Simulation summary

Mo [#229], defect pair of tungsten and off-center fluorine, each replacing one molybdenum atom,, separated by 4.17 Å, their lattice sites by 3.15 Å, no host atom adjacent to both, 5 Mo around F, 108-site supercell | r²SCAN (remark: this method missed its lab check on indium's pairs in Cu and Ag; may include binding to the vacancy beside F) | binding energy (positive if they attract): 0.008 eV
hydroxylated m-HfO2(-111), OH_t = 2.3 nm⁻² and OH_br = 2.3 nm⁻² (t = terminal, br = bridging), reaction O-H* + VO(OiPr)3 → O-VO(OiPr)2* + iPrOH (first ligand exchange), slab model with a 1.31 nm² lateral cell | HSE06-D3(BJ)//r2SCAN+rVV10 (remark: not checked against measurements; includes a rearrangement after desorption) | desorption energy of the gaseous product: -0.37 eV